Simulation summary

Within DFT-r2SCAN, Al6RhRu5 (Cmmm, no. 65) is found to have an elastic shear modulus of 120 GPa, an elastic modulus of 305 GPa, a Poisson ratio of 0.27, a density of 8.05 g/cc, a hydrostatic bulk modulus of 221 GPa and a universal elastic anisotropy (AU) of 0.08.